- tetragonal magnesium rhodium germanide (Mg4Rh5Ge) in P4/mmm, #123, (110) surface, 6.5 Å thin film: BLYP DOS within ~0.2 eV of E_F 0.814 states/eV per atom
- BiSbS3 in C2/m: vdW-DF2 volume per atom 29.4 Å³/atom
- W-Pt-Ni compound WPt3Ni, thin film exposing the (010) face, slab thickness of about 14 Å, surface indexed in the ordered cell: LDA calculated E_gap 0.00 eV
- trigonal titanium iridium phosphide (TiIrP) in P31m, #157, S_P (9-fold site), sublattice concentration 1/9: SCAN (remark: doubtful: it includes the strain energy of another functional's geometry) substitutional energy 0.94 eV
- rhombohedral Co-Pd-Ni compound CoPd2Ni in R3m, #160: LDA net spin moment 0.78 μ_B/atom
- rhombohedral Y8Bi3SbTe4 in R-3m, #166: SOGGA11 DOS within ~0.4 eV of E_F 0.411 states/eV per atom
- Sr2Cu4SnGe3 in P-4m2, neutral Sr vacancy, 30-atom cell, from the pure elements: PBEsol ΔE_f 3.73 eV
- tetragonal Ba2CuSi2O7 in P-421m, #113: HSE06 elastic stiffness coefficient c44 37.62 GPa, max. atomic spin moment m_s 0.783 Bohr magnetons, ν (Hill average) 0.294, longitudinal wave speed c_L in a polycrystal 5.721 km/s, transverse wave speed c_T in a polycrystalline solid 3.091 km/s, Debye temperature derived from elastic moduli 413.7 K